Relaxed structures from a DFT study of interstitial O near the interface of amorphous Al2O3 on amorphous InGa3Zn2O8

They can include metastable forms and reference structures, such as a clean host or a free molecule. Learned potentials proposed many of the starting structures, and made any amorphous part.

A periodic cell (Al52Ga30In10O159Zn20, charge -2), relaxed in HSE06:
271
Lattice="11 0 0 0 11 0 0 0 25.3497" pbc="T T T"
Ga 8.382 3.927 0.232
O 7.874 9.346 0.232
O 0.289 9.884 0.275
In 2.539 3.879 0.426
Zn 7.571 0.305 0.691
Zn 3.599 0.653 0.674
O 5.612 7.179 0.71
Ga 9.595 9.058 0.931
Ga 5.546 5.228 0.965
Ga 3.451 7.325 0.995
O 3.691 5.455 1.114
O 5.784 3.164 1.201
O 8.97 5.474 1.153
O 1.518 7.7 1.18
In -0.001 6.166 1.251
O 9.002 2.839 1.594
O 2.978 2.274 1.681
Zn 10.949 2.845 1.668
O 3.299 10.068 1.719
O 0.346 0.957 1.759
Zn 1.443 9.699 1.895
O 9.011 10.529 2.126
O 6.298 0.334 2.163
O 0.77 4.447 2.34
O 9.895 7.776 2.328
Ga 6.067 2.075 2.622
O 6.002 5.49 2.792
Zn 8.313 6.351 2.792
O 3.951 7.779 2.768
O 7.28 7.956 3.084
Ga 10.293 0.355 3.187
Zn 8.753 3.593 3.323
Ga 5.638 7.267 3.36
Ga 3.871 9.802 3.438
In 7.313 9.975 3.421
Ga 2.861 1.99 3.474
O 0.402 9.811 3.609
O 7.332 2.384 3.914
O 4.684 2.494 3.876
O 0.97 6.7 3.887
Zn 4.819 4.542 3.956
Ga 10.741 8.05 3.958
O 2.91 0.305 4.102
Ga 1.296 4.768 4.086
O 10.013 1.822 4.331
O 8.693 5.181 4.327
Zn 2.826 7.099 4.34
O 5.465 9.647 4.315
O 1.796 2.915 4.597
O 3.117 5.184 4.616
O 8.674 10.621 4.888
O 3.039 8.874 5.034
Zn 1.681 10.288 5.133
Ga 8.288 1.452 5.235
O 5.207 7.127 5.183
Ga 5.452 2.365 5.617
O 5.921 4.172 5.638
O 10.017 7.953 5.615
O 0.498 4.658 5.795
Zn 10.675 2.884 6.005
Ga 4.76 8.807 5.971
O 6.628 1.047 6.07
In 7.809 4.91 6.235
O 8.729 2.786 6.546
Zn 4.802 5.784 6.486
In 2.387 3.823 6.592
Zn 10.748 6.282 6.606
In 9.012 9.437 6.633
O 0.621 10.301 6.675
O 4.033 2.432 6.785
O 4.613 10.417 6.941
O 6.992 9.013 7.056
O 9.197 5.646 7.494
O 1.255 7.103 7.49
Ga 6.398 10.756 7.492
O 0.972 2.509 7.564
O 3.487 5.138 7.685
O 6.327 5.837 7.711
Zn 1.477 0.646 7.757
O 4.269 7.999 7.764
Ga 0.843 8.804 7.791
O 8.572 0.09 7.979
Ga 4.441 1.926 8.506
In 8.103 2.175 8.548
O 10.079 8.945 8.507
Ga 3.905 9.779 8.582
O 6.142 1.228 8.682
Zn 2.843 6.728 8.666
In 6.205 7.729 8.751
O 3.181 0.676 8.868
O 2.11 9.43 8.914
Ga 5.63 4.761 9.153
O 7.282 3.946 9.309
Zn 9.017 5.034 9.319
O 0.193 0.67 9.447
O 5.625 9.714 9.428
Ga 0.555 2.646 9.542
O 9.766 3.113 9.566
Ga 9.579 10.768 9.624
O 4.511 3.31 9.713
O 1.736 4.041 9.871
O 7.857 7.298 9.931
O 4.958 6.27 9.986
Ga 9.584 7.867 9.965
O 10.313 6.248 10.278
Zn 1.859 10.956 10.307
Zn 6.415 0.16 10.54
O 8.31 0.93 10.453
O 2.292 7.078 10.684
Ga 3.155 3.291 11.03
O 9.823 9.439 11.013
O 1.806 1.825 11.122
In 0.977 5.456 11.237
O 2.983 9.913 11.402
In 9.007 2.615 11.653
Zn 7.709 6.393 11.715
Ga 4.261 6.498 11.72
O 5.516 0.719 12.047
O 10.896 3.56 11.975
O 3.227 4.931 12.004
Ga 2.185 8.426 12.008
O 8.259 4.626 12.112
O 5.957 7.004 12.364
Zn 3.692 0.345 12.524
O 3.919 2.494 12.631
Ga 0.957 1.637 12.786
O 8.439 7.869 12.938
Ga 9.794 9.096 12.876
O 10.149 1.208 12.978
O 3.441 7.575 13.064
O 0.588 8.348 13.052
Ga 5.783 2.172 13.187
O 7.649 2.365 13.285
O 0.545 5.666 13.338
O 1.894 0.186 13.484
Ga 6.681 8.252 13.545
Zn 3.728 4.101 13.715
Al 10.952 4.066 13.667
O 5.881 4.133 13.82
Al 7.8 4.154 13.755
O 6.634 10.01 13.798
O 1.228 2.912 14.084
Al 0.63 7.074 14.342
O 9.748 10.022 14.475
O 9.484 3.872 14.6
Ga 9.567 0.902 14.725
O 7.609 5.656 14.782
Al 3.697 7.522 14.877
O 5.477 1.507 15.014
O 4.047 5.711 14.98
Al 5.825 5.517 15.109
O 5.735 7.511 15.055
O 3.33 9.366 15.085
Al 1.982 10.545 15.104
Al 6.46 10.979 15.195
O 2.016 6.868 15.353
O 10.273 7.302 15.414
O 3.215 3.469 15.614
O 8.052 0.541 15.833
Al 1.495 2.573 15.865
Al 2.512 5.191 15.927
Al 8.653 6.588 15.905
O 2.31 0.991 16.047
O 10.596 1.899 16.022
Al 9.959 9.008 15.988
Al 4.788 2.769 16.145
O 8.243 8.353 16.099
O 0.693 9.714 16.051
O 0.832 4.316 16.181
Al 9.861 3.602 16.418
O 5.754 9.873 16.405
O 5.814 4.209 16.461
Al 6.533 8.21 16.671
Al 4.093 9.465 16.682
O 8.126 2.954 16.995
O 9.094 5.202 16.961
O 4.105 7.748 16.996
O 6.95 6.436 17.157
Al 7.341 4.546 17.32
Al 8.028 1.287 17.459
O 4.41 1.983 17.648
O 2.68 5.379 17.661
O 2.969 10.255 17.675
O 1.638 2.557 17.834
Al 1.218 9.668 17.763
Al 2.782 1.079 17.912
O 10.259 9.141 18.099
Al 1.227 4.378 18.238
Al 2.962 7.05 18.151
O 6.617 0.647 18.308
O 10.39 3.489 18.253
O 1.489 8.013 18.255
O 6.844 8.59 18.416
O 9.42 0.838 18.47
Al 0.009 1.826 18.526
O 0.951 0.215 18.611
O 0.196 5.777 18.621
Al 9.533 5.093 18.942
Al 7.343 6.917 18.9
Al 10.838 7.478 18.958
O 7.585 4.822 19.078
O 9.081 6.925 19.103
Al 5.239 1.6 19.198
Al 6.459 10.107 19.349
Al 9.539 10.276 19.331
O 3.513 0.981 19.667
O 4.822 9.403 19.699
O 3.56 6.856 19.785
O 1.947 4.276 20.041
O 6.052 2.963 20.121
O 6.065 6.498 20.081
O 8.039 10.05 20.203
O 0.544 1.905 20.264
Al 1.046 0.169 20.485
Al 6.267 4.755 20.49
O 5.846 0.522 20.616
O 2.189 9.779 20.61
O 9.855 4.741 20.675
O 0.272 7.547 20.682
Al 4.998 7.867 20.653
Al 3.854 10.518 20.671
Al 3.018 5.511 20.772
O 10.498 10.349 20.784
Al 1.387 3.068 21.212
O 4.445 4.63 21.374
Al 6.66 1.887 21.462
Al 0.124 5.859 21.496
Al 1.822 8.166 21.532
O 6.324 8.592 21.67
O 1.88 6.261 21.895
O 3.671 8.214 21.903
Al 7.695 9.573 21.879
O 8.338 2.36 21.984
O 7.277 4.897 22.031
O 2.76 2.47 22.243
Al 8.976 4.249 22.153
O 1.086 0.403 22.287
O 0.48 3.98 22.387
O 4.007 10.961 22.473
Al 4.211 3.415 22.643
Al 10.709 10.175 22.595
O 9.182 9.056 22.715
O 5.709 2.486 22.838
O 9.877 6.053 22.758
O 7.203 0.083 22.863
Al 2.562 0.844 23.037
O 0.903 8.83 23.043
Al 6.655 5.768 23.45
O 5.088 6.397 23.44
Al 8.513 1.343 23.451
Al 9.33 7.479 23.548
Al 4.299 7.917 23.489
Al 5.469 10.805 23.508
O 10.017 0.466 23.88
O 9.328 3.802 23.95
O 7.663 7.107 24.045
Al 0.097 3.955 24.065
O 5.451 9.156 24.167
O 4.102 3.482 24.41
O 2.966 8.012 24.641
O 2.156 0.558 24.693
Al 5.761 2.593 24.762
O 6.702 4.584 24.841
Al 1.137 8.382 24.782
O 5.167 0.867 24.881
O 7.586 1.907 24.859
O 0.982 5.128 25.017
O 10.349 7.697 24.988
O 0.551 2.575 25.071
Al 6.652 8.189 25.062
Al 0.443 0.737 25.228

A periodic cell (Al52Ga30In10O159Zn20, charge -2), relaxed in HSE06:
271
Lattice="11 0 0 0 11 0 0 0 25.3497" pbc="T T T"
Ga 8.382 3.923 0.231
O 7.878 9.348 0.232
O 0.292 9.885 0.272
In 2.535 3.88 0.436
Zn 7.584 0.308 0.693
Zn 3.601 0.654 0.679
O 5.609 7.181 0.703
Ga 9.599 9.057 0.93
Ga 5.547 5.229 0.965
Ga 3.456 7.328 0.993
O 3.692 5.456 1.116
O 5.789 3.163 1.204
O 8.976 5.47 1.151
O 1.522 7.701 1.178
In 0.004 6.166 1.253
O 9.005 2.835 1.593
O 2.983 2.273 1.686
Zn 10.95 2.842 1.672
O 3.307 10.065 1.719
O 0.351 0.955 1.76
Zn 1.449 9.701 1.891
O 9.019 10.528 2.126
O 6.306 0.33 2.162
O 0.782 4.442 2.336
O 9.9 7.774 2.326
Ga 6.077 2.071 2.621
O 6.01 5.492 2.788
Zn 8.318 6.349 2.789
O 3.958 7.779 2.768
O 7.286 7.956 3.074
Ga 10.302 0.351 3.191
Zn 8.759 3.591 3.323
Ga 5.646 7.269 3.361
Ga 3.879 9.796 3.438
In 7.323 9.974 3.423
Ga 2.872 1.984 3.479
O 0.413 9.808 3.608
O 7.344 2.377 3.913
O 4.696 2.487 3.876
O 0.98 6.695 3.88
Zn 4.832 4.537 3.952
Ga 10.752 8.046 3.954
O 2.919 0.298 4.103
Ga 1.31 4.762 4.083
O 10.027 1.82 4.332
O 8.701 5.18 4.323
Zn 2.836 7.094 4.34
O 5.475 9.642 4.314
O 1.807 2.91 4.6
O 3.13 5.18 4.606
O 8.691 10.617 4.887
O 3.051 8.868 5.036
Zn 1.693 10.28 5.136
Ga 8.305 1.449 5.234
O 5.219 7.124 5.183
Ga 5.471 2.36 5.615
O 5.939 4.166 5.63
O 10.03 7.947 5.609
O 0.514 4.658 5.792
Zn 10.69 2.888 6.018
Ga 4.771 8.802 5.974
O 6.645 1.04 6.066
In 7.825 4.912 6.235
O 8.746 2.783 6.545
Zn 4.824 5.774 6.48
In 2.404 3.819 6.592
Zn 10.773 6.287 6.599
In 9.03 9.43 6.633
O 0.637 10.29 6.68
O 4.05 2.429 6.78
O 4.63 10.413 6.942
O 7.01 9.004 7.057
O 9.222 5.651 7.484
O 1.278 7.101 7.497
Ga 6.417 10.751 7.491
O 0.995 2.517 7.577
O 3.505 5.137 7.674
O 6.348 5.831 7.702
Zn 1.475 0.649 7.758
O 4.288 8 7.767
Ga 0.86 8.8 7.807
O 8.576 0.08 7.989
Ga 4.453 1.929 8.503
In 8.129 2.175 8.549
O 10.088 8.924 8.498
Ga 3.921 9.781 8.588
O 6.157 1.23 8.676
Zn 2.877 6.726 8.658
In 6.223 7.718 8.754
O 3.196 0.673 8.862
O 2.129 9.416 8.935
Ga 5.66 4.753 9.156
O 7.318 3.95 9.294
Zn 9.062 5.023 9.3
O 0.202 0.643 9.424
O 5.649 9.714 9.425
Ga 0.598 2.65 9.574
O 9.805 3.11 9.556
Ga 9.588 10.772 9.631
O 4.537 3.307 9.711
O 1.791 4.057 9.883
O 7.862 7.248 9.946
Ga 9.575 7.852 9.95
O 4.992 6.267 9.977
O 10.335 6.251 10.273
Zn 1.877 10.964 10.306
Zn 6.442 0.17 10.506
O 8.325 0.956 10.454
O 2.369 7.084 10.701
O 9.778 9.425 10.996
O 1.758 1.837 11.085
Ga 3.19 3.286 11.058
In 1.016 5.476 11.216
O 3.058 9.949 11.385
In 9.07 2.612 11.66
Zn 7.704 6.325 11.732
Ga 4.281 6.506 11.712
O 10.885 3.661 11.95
O 3.331 4.92 12.036
Ga 2.25 8.467 12.001
O 5.629 0.717 12.069
O 8.167 4.511 12.145
O 5.976 7.023 12.351
Zn 3.742 0.383 12.521
O 3.86 2.411 12.614
O 10.217 1.175 12.85
Ga 1.01 1.602 12.794
Ga 9.797 9.095 12.85
O 8.465 7.817 12.968
O 0.629 8.39 13.012
O 3.473 7.593 13.077
Ga 5.913 2.053 13.264
O 0.635 5.698 13.304
O 1.927 0.153 13.481
Ga 6.696 8.244 13.54
O 7.915 2.195 13.572
Al 10.99 4.119 13.643
O 5.957 3.84 13.732
Zn 3.959 4.09 13.7
Al 7.779 4.109 13.829
O 6.636 9.992 13.852
O 1.211 2.915 14.055
Al 0.715 7.109 14.284
O 9.681 10.073 14.403
Ga 9.356 1.031 14.555
O 9.519 4.086 14.606
O 7.497 5.646 14.805
Al 3.723 7.537 14.885
O 4.156 5.725 15.041
O 5.465 1.43 15.059
O 5.743 7.616 15.104
O 3.326 9.368 15.111
Al 1.971 10.543 15.11
O 2.062 6.843 15.329
O 10.318 7.334 15.302
Al 6.45 10.932 15.268
O 3.228 3.464 15.573
Al 5.851 5.774 15.578
Al 8.767 6.534 15.725
Al 1.45 2.571 15.828
O 8.042 0.451 15.896
O 10.513 1.952 15.895
Al 2.555 5.169 15.904
Al 9.935 9.045 15.881
O 2.263 0.999 16.046
O 0.654 9.713 16.036
Al 4.773 2.737 16.139
O 8.277 8.252 16.105
O 0.84 4.323 16.174
Al 9.864 3.623 16.393
O 5.819 4.15 16.499
O 5.739 9.872 16.494
Al 6.577 8.256 16.701
Al 4.07 9.449 16.721
O 9.033 5.239 16.943
O 8.142 2.935 16.966
O 4.071 7.733 17.008
O 6.708 6.399 17.168
Al 7.35 4.481 17.348
Al 8.04 1.271 17.465
O 4.377 1.965 17.648
O 2.681 5.369 17.648
O 2.922 10.255 17.67
O 1.599 2.561 17.827
Al 1.163 9.669 17.764
Al 2.741 1.076 17.912
O 10.259 9.155 18.148
O 10.365 3.507 18.236
Al 1.216 4.39 18.209
Al 2.926 7.042 18.151
O 1.462 8.012 18.245
O 6.619 0.663 18.331
O 6.882 8.578 18.438
O 9.423 0.863 18.497
O 0.936 0.231 18.62
Al 10.995 1.85 18.562
O 0.177 5.789 18.595
Al 7.307 6.879 18.901
Al 9.529 5.106 18.95
Al 10.81 7.489 18.96
O 7.571 4.825 19.08
O 9.049 6.912 19.102
Al 5.215 1.596 19.197
Al 6.458 10.108 19.36
Al 9.54 10.296 19.353
O 3.485 0.981 19.673
O 4.813 9.402 19.678
O 3.537 6.861 19.784
O 1.932 4.29 20.035
O 6.038 2.958 20.123
O 6.04 6.486 20.094
O 8.034 10.081 20.217
O 0.536 1.917 20.285
Al 1.049 0.174 20.494
Al 6.233 4.746 20.511
O 5.812 0.515 20.622
Al 4.985 7.87 20.647
O 2.183 9.777 20.612
O 9.852 4.737 20.677
O 0.261 7.535 20.682
Al 3.853 10.518 20.671
Al 3.006 5.516 20.774
O 10.497 10.362 20.803
Al 1.39 3.081 21.216
O 4.432 4.628 21.375
Al 6.648 1.875 21.464
Al 0.122 5.854 21.509
Al 1.814 8.167 21.529
O 6.319 8.605 21.649
O 1.878 6.267 21.906
O 3.669 8.219 21.9
Al 7.691 9.578 21.883
O 8.328 2.362 21.979
O 7.266 4.897 22.033
O 2.757 2.475 22.249
Al 8.964 4.249 22.152
O 1.089 0.406 22.297
O 0.488 3.997 22.391
O 4.001 10.96 22.478
Al 10.708 10.181 22.605
Al 4.206 3.418 22.653
O 9.176 9.059 22.721
O 5.703 2.488 22.84
O 9.865 6.05 22.76
O 7.196 0.093 22.859
Al 2.563 0.847 23.043
O 0.898 8.829 23.043
O 5.084 6.397 23.43
Al 8.512 1.353 23.45
Al 6.652 5.771 23.453
Al 9.327 7.481 23.55
Al 4.298 7.918 23.486
Al 5.464 10.807 23.51
O 10.013 0.471 23.884
O 9.327 3.792 23.945
O 7.659 7.112 24.044
Al 0.096 3.956 24.067
O 5.456 9.155 24.16
O 4.101 3.485 24.418
O 2.968 8.015 24.639
O 2.158 0.562 24.699
Al 5.76 2.593 24.766
O 6.702 4.588 24.843
Al 1.138 8.382 24.781
O 5.165 0.868 24.883
O 7.585 1.91 24.859
O 0.982 5.13 25.018
O 10.35 7.696 24.987
O 0.552 2.577 25.072
Al 6.653 8.194 25.064
Al 0.445 0.739 25.23

A periodic cell (Al52Ga30In10O159Zn20, charge +2), relaxed in HSE06:
271
Lattice="11 0 0 0 11 0 0 0 25.3497" pbc="T T T"
Ga 8.37 3.914 0.216
O 7.867 9.368 0.218
O 0.28 9.903 0.275
In 2.536 3.904 0.402
Zn 7.518 0.307 0.673
Zn 3.599 0.681 0.664
O 5.612 7.197 0.685
Ga 5.55 5.244 0.939
Ga 9.586 9.087 0.914
Ga 3.447 7.335 0.98
O 3.694 5.467 1.128
O 8.95 5.474 1.131
O 5.805 3.19 1.2
In 10.974 6.191 1.202
O 1.519 7.715 1.171
O 8.987 2.842 1.6
Zn 10.934 2.89 1.644
O 0.359 1.003 1.736
O 2.983 2.307 1.663
O 3.283 10.127 1.745
Zn 1.443 9.686 1.88
O 8.984 10.538 2.137
O 6.28 0.354 2.182
O 0.745 4.497 2.322
O 9.875 7.791 2.31
Ga 6.039 2.093 2.61
Zn 8.31 6.402 2.747
O 5.996 5.514 2.779
O 3.944 7.821 2.751
Ga 10.293 0.39 3.109
O 7.259 7.99 3.104
Zn 8.669 3.653 3.267
Ga 5.623 7.286 3.315
Ga 2.813 2.012 3.438
Ga 3.857 9.89 3.449
In 7.291 10.001 3.435
O 0.368 9.84 3.586
O 4.642 2.546 3.852
Zn 4.755 4.571 3.863
O 0.953 6.749 3.906
Ga 10.702 8.085 3.942
O 7.256 2.436 3.964
O 2.872 0.362 4.147
Ga 1.248 4.846 4.052
O 9.981 1.811 4.287
O 8.714 5.222 4.294
Zn 2.812 7.144 4.276
O 5.428 9.768 4.378
O 1.736 2.959 4.548
O 3.099 5.209 4.66
O 2.969 8.915 5.021
O 8.573 10.662 4.964
O 5.159 7.215 5.149
Zn 1.598 10.319 5.096
Ga 8.291 1.504 5.224
Ga 5.48 2.45 5.545
O 5.913 4.258 5.614
O 10.012 8.015 5.62
Zn 10.7 2.909 5.799
O 0.504 4.706 5.795
Ga 4.644 8.858 5.933
O 6.644 1.189 6.181
In 7.828 4.932 6.171
Zn 4.858 5.825 6.385
O 8.752 2.858 6.511
In 2.433 3.847 6.451
Zn 10.676 6.315 6.538
O 4.031 2.433 6.715
In 9.054 9.539 6.671
O 0.577 10.303 6.692
O 4.55 10.422 6.992
O 7.052 9.137 7.228
O 0.926 2.496 7.413
Ga 6.319 10.812 7.405
O 9.125 5.739 7.497
O 1.212 7.064 7.49
Zn 1.477 0.647 7.696
O 3.62 5.058 7.697
O 6.267 5.977 7.732
O 4.219 8.025 7.759
Ga 0.809 8.779 7.77
O 8.733 0.233 8.078
Ga 4.388 1.878 8.418
Zn 2.854 6.716 8.405
In 7.972 2.218 8.479
O 10.063 8.876 8.469
Ga 3.839 9.754 8.638
O 6.063 1.145 8.737
O 3.086 0.685 8.84
In 6.172 7.811 8.758
O 2.037 9.399 8.942
Ga 5.357 4.787 8.967
Ga 0.261 2.732 9.147
O 7.021 3.942 9.13
Zn 8.604 5.152 9.236
O 0.187 0.861 9.62
O 4.356 3.248 9.645
O 9.571 3.235 9.562
O 5.444 9.666 9.631
Ga 9.536 10.942 9.755
O 1.472 3.919 9.873
Ga 9.451 7.944 9.905
O 4.781 6.221 10.041
O 7.747 7.304 10.028
Zn 1.835 10.972 10.294
O 9.963 6.276 10.517
Zn 6.242 0.238 10.576
O 8.18 0.995 10.582
Ga 2.931 3.199 10.79
O 2.023 6.825 10.798
O 9.809 9.494 10.983
In 0.581 5.279 11.271
O 2.903 9.779 11.346
O 2.332 1.622 11.489
Ga 3.683 6.189 11.476
In 9.111 2.546 11.708
Zn 8.335 6.345 11.875
Ga 2.105 8.333 11.999
O 5.902 8.345 12.011
O 5.298 0.966 12.124
O 3.289 4.486 12.082
O 6.023 7.16 12.133
O 10.917 3.462 12.169
O 8.212 4.475 12.189
Zn 3.615 0.154 12.508
O 10.257 0.902 12.845
Ga 1.011 1.473 12.833
O 3.498 7.407 12.894
Ga 9.936 9.285 12.851
O 8.554 7.956 13.014
O 0.591 8.35 13.097
O 0.477 5.663 13.353
O 1.951 0.008 13.54
Ga 6.2 1.771 13.475
O 8.041 2.083 13.646
O 6.009 3.623 13.663
Zn 4.158 4.107 13.749
Al 7.828 4.061 13.862
Al 0.132 4.036 13.953
O 6.733 10.287 14.003
O 1.355 2.74 14.053
Ga 7.305 8.604 14.217
Al 0.627 7.056 14.378
O 9.649 10.003 14.53
Ga 9.423 0.939 14.656
O 9.497 3.962 14.666
Al 3.785 7.496 14.689
O 7.523 5.636 14.76
O 4.249 5.728 14.966
O 5.807 7.641 15.013
O 3.404 9.255 15.09
O 5.537 1.442 15.225
O 2.13 6.821 15.22
Al 2.064 10.479 15.181
O 3.329 3.466 15.509
O 10.285 7.301 15.491
Al 5.914 5.806 15.593
Al 6.502 10.998 15.575
Al 1.527 2.523 15.828
O 0.874 4.319 15.814
Al 2.566 5.152 15.835
O 10.572 1.904 15.916
Al 8.705 6.49 15.865
O 8.135 8.285 15.984
O 0.729 9.668 16.042
O 8.14 0.413 16.067
O 2.368 0.976 16.053
Al 10.002 9.039 16.055
Al 4.808 2.764 16.228
Al 9.806 3.522 16.435
O 5.86 4.182 16.492
O 5.742 9.806 16.574
Al 4.09 9.343 16.735
Al 6.437 8.173 16.869
O 9.032 5.15 16.973
O 8.126 2.875 17.053
O 6.827 6.386 17.139
O 4.279 7.654 17.112
Al 7.357 4.424 17.423
Al 8.059 1.237 17.626
O 2.681 5.332 17.579
O 2.952 10.21 17.613
O 4.396 1.995 17.713
O 1.653 2.601 17.762
Al 1.23 9.644 17.773
Al 2.787 1.046 17.926
O 10.258 9.141 18.048
O 10.428 3.48 18.202
Al 2.994 6.985 18.159
O 1.518 7.97 18.202
O 6.606 0.593 18.366
Al 1.328 4.356 18.357
Al 0.048 1.829 18.549
O 6.941 8.509 18.526
O 1.002 0.231 18.573
O 9.493 0.86 18.552
O 0.242 5.733 18.561
Al 9.59 5.065 18.949
Al 10.887 7.426 18.944
Al 7.377 6.826 19.007
O 9.127 6.881 19.038
O 7.596 4.83 19.12
Al 5.23 1.542 19.247
Al 9.587 10.274 19.351
Al 6.462 10.011 19.517
O 4.767 9.36 19.61
O 3.485 0.926 19.675
O 3.56 6.794 19.788
O 6.078 2.905 20.142
O 2 4.266 20.074
O 6.052 6.446 20.124
O 0.61 1.915 20.246
O 8.104 10.144 20.226
Al 1.109 0.166 20.477
Al 6.226 4.696 20.562
Al 4.989 7.848 20.612
O 2.193 9.739 20.58
O 5.801 0.459 20.656
O 9.89 4.725 20.669
O 0.304 7.49 20.658
Al 3.864 10.458 20.687
O 10.578 10.311 20.763
Al 3.049 5.506 20.851
Al 1.422 3.047 21.252
O 4.468 4.591 21.401
O 6.373 8.718 21.436
Al 6.687 1.81 21.499
Al 0.154 5.832 21.546
Al 1.827 8.161 21.535
O 1.907 6.27 21.942
O 3.701 8.23 21.872
Al 7.745 9.628 21.889
O 8.361 2.366 21.963
O 7.287 4.885 22.04
Al 8.973 4.226 22.139
O 1.113 0.415 22.267
O 2.784 2.457 22.264
O 0.517 4.003 22.385
O 4.003 10.939 22.484
Al 10.74 10.192 22.589
Al 4.235 3.38 22.67
O 9.209 9.072 22.711
O 7.221 0.138 22.841
O 9.879 6.039 22.766
O 5.722 2.447 22.851
Al 2.577 0.83 23.047
O 0.918 8.836 23.032
Al 6.665 5.777 23.443
O 5.108 6.429 23.377
Al 8.567 1.413 23.467
Al 9.342 7.485 23.536
Al 4.296 7.933 23.477
Al 5.479 10.835 23.499
O 10.049 0.494 23.866
O 9.337 3.754 23.932
O 7.667 7.133 24.006
Al 0.101 3.971 24.06
O 5.501 9.157 24.078
O 4.126 3.488 24.424
O 2.977 8.043 24.635
O 2.16 0.553 24.695
Al 5.777 2.595 24.772
O 6.702 4.6 24.827
Al 1.141 8.402 24.776
O 5.197 0.859 24.905
O 7.597 1.931 24.866
O 0.984 5.157 24.995
O 10.351 7.714 24.977
Al 6.66 8.203 25.036
O 0.578 2.602 25.064
Al 0.454 0.76 25.219
